[r²SCAN] Nd7VO4Se8(010) surface [Pbam] (remark: on (010), C next to Nd, H to O): energy barrier for CH4 dissociation from the molecularly adsorbed state (r²SCAN) = 1.35 eV, r2SCAN activation energy for CH4 dissociation from the gas phase = 1.08 eV, r2SCAN dissociative adsorption energy of CH4 (adjacent fragments) = 1.06 eV, E_TS for CH4 dissociation in r2SCAN = 1.08 eV